Simulation summary

[r²SCAN] amorphous Ga-Zn oxide (Ga:Zn = 2:1), Zn atom (with a share of the trapped electrons; neighbours O at 1.99 and 2.04 Å; nearest metal Zn at 2.38 Å; 2.75 Å from the defect) at interstitial H (charge -1; as a hydroxyl; nearest metals Ga at 2.4 Å, Zn at 2.6 Å, Zn at 2.7 Å, Zn at 3.1 Å and Ga at 3.2 Å) (remark: a learned potential made the glass; metals trap two of the electrons): gain ΔN_s in sphere-integrated s-state occupation, referenced to the same atom in the defect-free system = 0.19
[r²SCAN] amorphous multicomponent oxide with In, Ga and Zn cations in a mole ratio of 5:1:6, In atom (with a share of the trapped electrons; neighbours O at 2.10, 2.15, 2.18 and 2.58 Å; nearest metal Zn at 2.65 Å; 4.13 Å from the defect) at interstitial H (charge -1; as a hydroxyl; nearest metals Zn at 2.5 Å, Zn at 2.6 Å, Ga at 2.6 Å, Zn at 2.7 Å and Zn at 3.0 Å) (remark: a learned potential made the glass; it may ionize in a larger cell; metals trap two of the electrons, and in HSE06 such forms are almost never as stable as charge +1; includes a lasting rearrangement of the glass): gain ΔN_s in sphere-integrated s-state occupation, referenced to the same atom in the defect-free system = 0.16